Calculated properties

Y11Al20VO48 (space group No. 22) by DFT (r2SCAN) -> ΔEf -3.52 eV per atom
Al5Sb3Te3 (space group No. 25) by DFT (r2SCAN) -> ΔEf -0.39 eV per atom
Dy2AlS (space group No. 63) by r2SCANh -> ΔEf -1.40 eV per atom
LuOs3B2 (space group No. 191) by DFT (r2SCAN) -> ΔEf -0.37 eV per atom